{"compound": "rock-salt thorium monocarbide", "space_group": "Fm3̄m", "system": "(0 0 1) surface, 10.6 Å thick film", "method": "r²SCAN+SOC", "WF [eV]": 2.77}